DFT results

With DFT-LDA, we obtain for polar Pca2₁ HfO₂ containing Pr on 6.25% of cation sites together with compensating O-site vacancies on 1.56% of O sites (cell and ions relaxed to zero stress, single Hf₃₀Pr₂O₆₃ SQS cell, single-domain state, 1 along the long axis, 3 along P measured from the fluorite phase) (remark: not checked against measurements) an elastic constant C11 of 394 GPa, an elastic constant C22 of 385 GPa, an elastic constant C33 of 376 GPa, an elastic constant C23 of 132 GPa, an elastic constant C13 of 129 GPa and an elastic constant C12 of 160 GPa.

With DFT (PBEsol), we obtain for wurtzite-type GaN with calcium substituted on 16.7% and titanium on 16.7% of the cation sites ((0001) thin film under 0% biaxial strain, one quasirandom Ga₃₂Ca₈Ti₈N₄₈ supercell, monodomain state) (remark: not checked against measurements) an elastic constant C11 of 249 GPa, an elastic constant C12 of 123 GPa, an elastic constant C13 of 106 GPa, an elastic constant C33 of 228 GPa and an elastic constant C44 of 64 GPa.

Calculations on polar orthorhombic (Pca21) Hf0.5Zr0.5O2 with N on 1.56% of the anion sites and F on 1.56% of the anion sites (stress-free, one quasi-random Hf16Zr16O62NF cell, single domain, axis 1 the long one and 3 along the polarization as counted from fluorite) with HSE06 hybrid DFT (remark: not checked against measurements) yield an elastic constant C11 of 370 GPa, an elastic constant C22 of 412 GPa, an elastic constant C33 of 409 GPa, an elastic constant C23 of 133 GPa, an elastic constant C13 of 105 GPa and an elastic constant C12 of 141 GPa.

Calculations on the polar o-phase of HfO₂ (Pca2_1) with Si substituting 6.25% of the cations and 3.12% of the O sites left vacant without charge compensation (cell and ions relaxed to zero stress, single Hf₃₀Si₂O₆₂ SQS cell, single-domain state, 1 along the long axis, 3 along P measured from the fluorite phase) with HSE06 hybrid DFT (remark: not checked against measurements) yield an elastic constant C11 of 333 GPa, an elastic constant C22 of 394 GPa, an elastic constant C33 of 380 GPa, an elastic constant C23 of 134 GPa, an elastic constant C13 of 93 GPa and an elastic constant C12 of 135 GPa.